Computed values

the reaction cyclo[CCHCHCHCHCH]* + O* → cyclo[CCCHCHCHCH]* + OH* on Ir(100) was studied in r2SCAN+rVV10//rev-vdW-DF2 (remark: the same calculation in rev-vdW-DF2 missed its lab check; the barrier may be too low, as DFT didn't follow the whole path), where its activation barrier from the separately adsorbed reactants equals 0.81 eV.